DFT results

The etch step FNO(g) → F (held as an anion, near the surface but with no covalent bond to it) + NO (near the surface, with no covalent bond to it), with none of the surface's bonds parted, where the NO is held as a cation (the first reaction of FNO near the Si-Si back bond of (*Si)2(*SiCl)SiCl) on chlorine-passivated Si(100)-2×1 surface with one chlorine atom on each dimer atom (supercell cross-section 1.18 nm²) was studied in transition-state theory on r²SCAN+rVV10 (remark: this method missed its lab check on barriers; a lower path may exist; another bond may react more easily; the saddle may be that of another motion), where its log base 10 of the number of barrier crossings per second per open site from the gas at 25 °C and 1 Torr equals 3.7, its log base 10 of the number of barrier crossings per second per open site from the gas at 250 °C and 1 Torr equals 2.8 and its log base 10 of the number of barrier crossings per second per open site from the gas at 600 °C and 1 Torr equals 2.6.

Within transition-state theory on RPBE//r²SCAN+rVV10, the etch step (*Ge)(*GeH)2GeH + N2O(g) → (*GeH)2GeH-O-*Ge + N2(g) (N2O inserting O into the Ge-Ge back bond) on hydrogen-terminated germanium (110) with one Ge-H bond per top-layer atom (supercell cross-section 1.36 nm²) (remark: r2SCAN+rVV10 missed its lab check on barriers) is found to have a log base 10 of the number of barrier crossings per second per open site from the gas at 25 °C and 1 Torr of -40.0, a log base 10 of the number of barrier crossings per second per open site from the gas at 250 °C and 1 Torr of -21.3 and a log base 10 of the number of barrier crossings per second per open site from the gas at 600 °C and 1 Torr of -11.1.

The reaction N-GaMe2* + N → N-GaMe(CH2)* + NH (hydrogen abstraction by a radical; following N-H* + GaMe3 → N-GaMe2* + CH4; the grafted Ga is bonded to one N and one NH2 of the surface) on NH₂/H-terminated GaN(101̄0) (one NH₂ per surface Ga, one H per surface N) (slab area 0.99 nm² per cell) was studied in transition-state theory on RPBE//r²SCAN+rVV10 (remark: not checked against measurements), where its decadic logarithm of the rate of passage over the barrier (s⁻¹ per empty site) starting from gas at 1 Torr and 100 °C equals -2.4, its decadic logarithm of the rate of passage over the barrier (s⁻¹ per empty site) starting from gas at 1 Torr and 200 °C equals -0.8, its decadic logarithm of the rate of passage over the barrier (s⁻¹ per empty site) starting from gas at 1 Torr and 300 °C equals 0.2 and its decadic logarithm of the rate of passage over the barrier (s⁻¹ per empty site) starting from gas at 1 Torr and 400 °C equals 1.0.

Within transition-state theory on rev-vdW-DF2//r²SCAN+rVV10, the ligand transfer F* + SiCl3(CH3) → Cl* + SiFCl2(CH3), which hands Cl to a top Si atom (originally bonded to 3 O and 1 F) on amorphous SiO2 with 4.1 F per nm² (1.45 nm² cell) (remark: r2SCAN+rVV10 missed its lab check on barriers; one patch of a glass that a learned potential made; the surface is metastable, as it has a lower form) is found to have a log10 of the rate in s⁻¹ at which a free site reacts over the barrier with the gas at 1 Torr, 150 °C of -17.6, a log10 of the rate in s⁻¹ at which a free site reacts over the barrier with the gas at 1 Torr, 250 °C of -14.2, a log10 of the rate in s⁻¹ at which a free site reacts over the barrier with the gas at 1 Torr, 350 °C of -11.8, a log10 k (k in s⁻¹) at 150 °C, starting from the adsorbed state of -10.6, a log10 k (k in s⁻¹) at 250 °C, starting from the adsorbed state of -6.4 and a log10 k (k in s⁻¹) at 350 °C, starting from the adsorbed state of -3.5.